Simulation summary

Q: What does PBE+D3(BJ) give for GaSSb₃Te₅ in R3m, no. 160?
A: The calculated energy gap is 0.00 eV.

Task: estimate the MACE-MPA-0+D3(BJ) (machine-learned potential) result for O₈Sn₇Zn in I4mm, no. 107 (remark: without LO-TO splitting).
Answer: maximum zone-center phonon frequency (no LO-TO splitting) 457 cm^-1

Q: What does rev-vdW-DF2 give for BO₆VZn₂ in R3, no. 146 (remark: doubtful: it includes the strain energy of another functional's geometry)?
A: The formation energy from the elements is -2.07 eV atom⁻¹.

Q: What does PBE+D3(BJ) give for S in P3₁21, no. 152?
A: The compression modulus is 16 GPa.
Measurements on S (Fddd) find a bulk modulus of 7.8 GPa (298 K).

Q: What does MACE-MPA-0 (machine-learned potential) give for HfTaN in Pmn21 (Pmn21 order with 42% unlike pairs)?
A: The Hill-averaged shear modulus GH is 96.70 GPa, the modulus of elasticity (Hill average) is 253.5 GPa, the Γ-point frequency of the computational cell's topmost phonon branch is 513.2 cm^-1, the energy difference ΔE with respect to the Pm arrangement having 50% dissimilar-atom pairs is -7.877 meV atom⁻¹, the Poisson's ratio (Voigt–Reuss–Hill average) is 0.311 and the vL (polycrystal) is 4.960 km/s.

Task: estimate the HSE06@PBE result for ordered PbZr₀.₅Hf₀.₅O₃ in Pmm2, no. 25.
Answer: calculated smallest valence-to-conduction band gap at the same k-point 3.718 eV

Task: estimate the DFT-PBE result for Co₂Fe₅Pt₃ in P4/mmm, no. 123 (on the lattice of Fe5Co2Ni3).
Answer: magnetization M 1.57 μB per atom

Task: estimate the DFT-r2SCAN result for Lu₂N₄O₃Si₃ in P4̄2₁m, no. 113.
Answer: compression modulus 174 GPa